DFT results

We ran r2SCAN meta-GGA on W on Ni's site in Ni2Si (space group Pnma) (the 4c Ni site whose nearest neighbor is Si at 2.32 Å) (remark: not checked against measurements) and found that its defect formation energy relative to the lowest-energy W site at the Ni-rich limit where a native defect becomes spontaneous is 0.29 eV, its defect formation energy relative to the lowest-energy W site at the Si-rich limit where a native defect becomes spontaneous is 0.00 eV and its defect formation energy relative to the lowest-energy W site, with chemical potentials halfway between their extremes is 0.00 eV. We ran r2SCAN meta-GGA on a W$_{\mathrm{Al}}$ center in Al$_{3}$Zr (zirconium trialuminide) (space group No. 139) (Al(4d) site in the D0_23 phase) (remark: not checked against measurements) and found that its defect formation energy relative to the lowest-energy W site at the Al-rich limit where a native defect becomes spontaneous is 2.68 eV, its defect formation energy relative to the lowest-energy W site at the Zr-rich limit where a native defect becomes spontaneous is 0.10 eV and its defect formation energy relative to the lowest-energy W site, with chemical potentials halfway between their extremes is 0.81 eV. We ran RPBE on W on Ni's site in Ni2Al3 (space group P-3m1) (remark: not checked against measurements) and found that its defect formation energy relative to the lowest-energy W site at the Ni-rich limit where a native defect becomes spontaneous is 1.65 eV, its defect formation energy relative to the lowest-energy W site at the Al-rich limit where a native defect becomes spontaneous is 0.76 eV and its defect formation energy relative to the lowest-energy W site, with chemical potentials halfway between their extremes is 1.20 eV.